DFT results

Crystal  Method  Remark  ΔE‡ from the separately adsorbed reactants [eV]
elementary step *MoF6 + *BH2 → *MoF5 + *BH2F on the Mo(111) surface  rev-vdW-DF2  this method missed its lab check; the path may rise further; only an estimate, as no saddle converged  0.28